DFT results

Within HSE06 ΔSCF on r2SCAN geometries, F on Te's site in zinc-blende CdTe (space group F-43m) (charge +1, atom: Cd with 1 F at 2.22 Å and 3 Te at 2.82 to 2.89 Å, 2.2 Å from the defect) (remark: such values missed their lab check, which had only other elements) is found to have a core-level Cd 3d binding-energy shift (relative to the perfect crystal) of 0.31 eV.